Computed values

Calculations on PtB [I4/mmm] with DFT (r2SCAN) yield a lattice constant a of 3.817 Å, a lattice constant c of 7.508 Å, a density of 12.50 g/cm³, a mean distance to the nearest neighbour of 1.936 Å and a shortest distance between two atoms of 1.707 Å. In experiments on PtB (P63/mmc), the density is 17.253 g/cm³ (X-ray).